According to rev-vdW-DF2, the band of the antisymmetric Si-H stretch of SiH2 bonded to two Si (one mode per cell) at the reacting site after the step Si2H6(g) → Si2H5* + H* (at the two atoms of one dimer (bare Si and bare Si)) on adsorbate-free Si$_{0.5}$Ge$_{0.5}$(001)-2×1 (2.5 nm² cell) (remark: the product may have lower forms) has an average length of the bonds undergoing the stretching vibration of 1.501 Å.

According to r²SCAN, indium substituting for silicon (InSi) in MoSi$_{2}$ (I4/mmm) has a partial charge on indium from Bader analysis of 0.29 e, a μ(In) of 0 μ_B, an Ω$_{rel}$ of 9.3 Å³, a nearest In–Si separation of 2.65 Å and a nearest In–Mo separation of 2.67 Å.

At the HSE06 level, the sulfur–tungsten complex (SO–WHf) in baddeleyite-type HfO$_{2}$ (charge +1, spin 1/2, on the O site with 4 Hf at a mean 2.20 Å, about C1 symmetry) shows a total hafnium spin population of 0.04 electrons, a total oxygen spin population of 0.18 electrons, a total sulfur spin population of 0.03 electrons and a total tungsten spin population of 0.74 electrons.

At the PBEsol ΔSCF on r2SCAN+rVV10 geometries level, a C atom (bonded to H, O and 2 C; one of 4 alike) of intact adsorbed Ti(OiPr)4 on pristine molybdenum (110) substrate (coverage 0.65 per nm²) (remark: not checked against measurements) shows a core-level C 1s binding-energy shift (relative to C bonded to H, O and 2 C in gaseous Ti(OiPr)4, after adding the adsorbate-free surface's work function) of -0.38 eV.